DFT results

r²SCAN+U+rVV10 predicts that Ni<sub>16</sub>O<sub>15</sub>(OH)<sub>2</sub> in P-3m1, no. 164 has a density ρ of 6.52 g/cm3 and a formation energy ΔE<sub>cp</sub> relative to the most competing phases of 6 meV per atom.
r2SCAN predicts that BaCo<sub>2</sub>O<sub>3</sub> in I4<sub>1</sub>/amd, no. 141 has a density ρ of 6.06 g/cm3, a formation energy ΔE<sub>cp</sub> relative to the most competing phases of 84 meV per atom and a crystal binding energy relative to isolated atoms of 4.99 eV per atom.
r2SCAN gives Ba<sub>4</sub>Mn<sub>3</sub>O<sub>10</sub> in Cmce, no. 64 a density ρ of 6.11 g/cm3, a formation energy ΔE<sub>cp</sub> relative to the most competing phases of -10 meV per atom and a crystal binding energy relative to isolated atoms of 5.39 eV per atom.
r²SCAN+rVV10 gives MgZrTe<sub>3</sub> in Pc, no. 7 a density ρ of 5.02 g/cm3, a formation energy ΔE<sub>cp</sub> relative to the most competing phases of 42 meV per atom, a crystal binding energy relative to isolated atoms of 4.07 eV per atom and a DOS at E<sub>F</sub> of 0.09 per eV per atom.
r2SCAN gives V5Ni in Cmcm a density ρ of 6.81 g/cm3, a crystal binding energy relative to isolated atoms of 4.75 eV per atom and a DOS at E<sub>F</sub> of 0.994 per eV per atom.
HSE06 predicts that NbV<sub>7</sub>O<sub>8</sub> in I-42m, no. 121 has a density ρ of 5.99 g/cm3 and a formation energy ΔE<sub>cp</sub> relative to the most competing phases of 134 meV per atom.
r²SCAN+rVV10 gives InMo<sub>2</sub>N<sub>3</sub> in P-6m2, no. 187 a density ρ of 8.23 g/cm3, a formation energy ΔE<sub>cp</sub> relative to the most competing phases of -9 meV per atom, a crystal binding energy relative to isolated atoms of 5.36 eV per atom and a DOS at E<sub>F</sub> of 0.18 per eV per atom.
r²SCAN+rVV10 gives SiSe<sub>2</sub> (silicon diselenide) in P4<sub>2</sub>/nmc, no. 137 (spin-restricted) a density ρ of 4.21 g/cm3 and a crystal binding energy relative to isolated atoms of 3.86 eV per atom. Experiment gives SiSe2 (Ibam) a density of 3.65 g/cm³. Experiment gives SiSe2 (phase not stated) a cohesive energy of 3.61 eV per atom (heats of formation).
r²SCAN+U predicts that ordered In<sub>1.5</sub>Al<sub>0.5</sub>O<sub>3</sub> in Ia-3, no. 206 (spin-restricted) has a density ρ of 6.51 g/cm3.
r2SCAN gives V2Mn2Fe2GeSi4 in Ibam a density ρ of 6.25 g/cm3, a formation energy ΔE<sub>cp</sub> relative to the most competing phases of 69 meV per atom, a crystal binding energy relative to isolated atoms of 4.66 eV per atom and a DOS at E<sub>F</sub> of 0.64 per eV per atom.
r2SCAN gives B1 beryllium oxide a density ρ of 3.50 g/cm3, a formation energy ΔE<sub>cp</sub> relative to the most competing phases of 504 meV per atom and a crystal binding energy relative to isolated atoms of 5.79 eV per atom. In the lab, BeO (alpha, hexagonal, P63mc) shows a density of 3 g/cm³. In the lab, BeO (hexagonal, P63mc) shows a cohesive energy of 6.07 eV per atom (atomization enthalpy at 298 K, thermochemical cycle).
r2SCAN gives Ca<sub>4</sub>MgNiSi<sub>2</sub> in I4/mcm, no. 140 a density ρ of 2.71 g/cm3, a formation energy ΔE<sub>cp</sub> relative to the most competing phases of 120 meV per atom, a crystal binding energy relative to isolated atoms of 3.35 eV per atom and a DOS at E<sub>F</sub> of 0.16 per eV per atom.
r²SCAN+U predicts that Ba<sub>3</sub>Mg<sub>2</sub>O<sub>5</sub> in Cmc2<sub>1</sub>, no. 36 (spin-restricted) has a density ρ of 5.03 g/cm3.
r2SCAN gives BiGaO3 in Pc a density ρ of 8.29 g/cm3, a formation energy ΔE<sub>cp</sub> relative to the most competing phases of 26 meV per atom and a crystal binding energy relative to isolated atoms of 4.37 eV per atom.
r2SCAN gives Ni<sub>4</sub>PdPt in Pmm2, no. 25 a density ρ of 12.14 g/cm3, a formation energy ΔE<sub>cp</sub> relative to the most competing phases of 25 meV per atom, a crystal binding energy relative to isolated atoms of 4.77 eV per atom and a DOS at E<sub>F</sub> of 1.24 per eV per atom.
r2SCAN gives Fe<sub>2</sub>Ge in Pbcm, no. 57 a density ρ of 8.04 g/cm3, a crystal binding energy relative to isolated atoms of 4.36 eV per atom and a DOS at E<sub>F</sub> of 0.638 per eV per atom.
r²SCAN+rVV10 predicts that Sc2Ge2Te5 in R-3m has a density ρ of 5.44 g/cm3, a formation energy ΔE<sub>cp</sub> relative to the most competing phases of 84 meV per atom and a crystal binding energy relative to isolated atoms of 3.98 eV per atom.
r²SCAN+U predicts that CsMgSc<sub>7</sub>Cr<sub>8</sub>F<sub>48</sub> in R3m, no. 160 has a density ρ of 3.08 g/cm3 and a formation energy ΔE<sub>cp</sub> relative to the most competing phases of 38 meV per atom.
r2SCAN predicts that CaSbF in Pmmn, no. 59 (spin-restricted) has a density ρ of 4.48 g/cm3, a crystal binding energy relative to isolated atoms of 4.23 eV per atom and a DOS at E<sub>F</sub> of 0.153 per eV per atom.
r²SCAN+U+rVV10 predicts that VN<sub>2</sub>O<sub>7</sub> in P-1, no. 2 has a density ρ of 2.34 g/cm3 and a formation energy ΔE<sub>cp</sub> relative to the most competing phases of 45 meV per atom.
r2SCAN predicts that Ti<sub>2</sub>Mo<sub>3</sub>Al<sub>5</sub> in C2/m, no. 12 has a density ρ of 5.63 g/cm3, a crystal binding energy relative to isolated atoms of 4.75 eV per atom and a DOS at E<sub>F</sub> of 0.475 per eV per atom.
r²SCAN+rVV10 predicts that Ni<sub>4</sub>AlPSe<sub>4</sub> in P-3m1, no. 164 has a density ρ of 5.88 g/cm3, a formation energy ΔE<sub>cp</sub> relative to the most competing phases of 36 meV per atom and a crystal binding energy relative to isolated atoms of 4.31 eV per atom.
r2SCAN gives Hf<sub>2</sub>ZrTaGaSi in C2, no. 5 a density ρ of 10.90 g/cm3, a crystal binding energy relative to isolated atoms of 6.25 eV per atom and a DOS at E<sub>F</sub> of 0.377 per eV per atom.
r2SCAN gives Fe<sub>2</sub>Al<sub>2</sub>Ge in I4/mmm, no. 139 a density ρ of 6.31 g/cm3, a formation energy ΔE<sub>cp</sub> relative to the most competing phases of 156 meV per atom, a crystal binding energy relative to isolated atoms of 4.12 eV per atom and a DOS at E<sub>F</sub> of 0.28 per eV per atom.
r2SCAN predicts that TiGe<sub>3</sub>N<sub>5</sub> in P3m1, no. 156 has a density ρ of 5.55 g/cm3, a formation energy ΔE<sub>cp</sub> relative to the most competing phases of 74 meV per atom, a crystal binding energy relative to isolated atoms of 4.97 eV per atom and a DOS at E<sub>F</sub> of 0.09 per eV per atom.
r2SCAN gives KMn<sub>4</sub>As<sub>3</sub> in P4/mmm, no. 123 a density ρ of 4.55 g/cm3, a formation energy ΔE<sub>cp</sub> relative to the most competing phases of -38 meV per atom and a crystal binding energy relative to isolated atoms of 3.36 eV per atom.
r²SCAN+rVV10 predicts that YInHfTe<sub>5</sub> in P1, no. 1 has a density ρ of 6.16 g/cm3, a formation energy ΔE<sub>cp</sub> relative to the most competing phases of 45 meV per atom, a crystal binding energy relative to isolated atoms of 4.25 eV per atom and a DOS at E<sub>F</sub> of 0.13 per eV per atom.
r2SCAN gives CuPd2F6 in P21/c a density ρ of 5.48 g/cm3, a formation energy ΔE<sub>cp</sub> relative to the most competing phases of 7 meV per atom and a crystal binding energy relative to isolated atoms of 3.48 eV per atom.
r2SCAN gives Mo<sub>7</sub>B<sub>2</sub> in Pmmm, no. 47 a density ρ of 9.41 g/cm3, a formation energy ΔE<sub>cp</sub> relative to the most competing phases of 218 meV per atom, a crystal binding energy relative to isolated atoms of 5.77 eV per atom and a DOS at E<sub>F</sub> of 0.75 per eV per atom.
r2SCAN predicts that ZrCoRhIn in F-43m has a density ρ of 9.33 g/cm3, a formation energy ΔE<sub>cp</sub> relative to the most competing phases of -3 meV per atom, a crystal binding energy relative to isolated atoms of 5.14 eV per atom and a DOS at E<sub>F</sub> of 0.31 per eV per atom.
r²SCAN+rVV10 gives Bi<sub>4</sub>Te<sub>5</sub> in C2/m, no. 12 a density ρ of 7.76 g/cm3, a formation energy ΔE<sub>cp</sub> relative to the most competing phases of 3 meV per atom and a crystal binding energy relative to isolated atoms of 2.77 eV per atom.
r2SCAN gives Cu<sub>5</sub>In<sub>3</sub> in Pmm2, no. 25 a density ρ of 8.82 g/cm3, a formation energy ΔE<sub>cp</sub> relative to the most competing phases of 77 meV per atom, a crystal binding energy relative to isolated atoms of 3.30 eV per atom and a DOS at E<sub>F</sub> of 0.26 per eV per atom.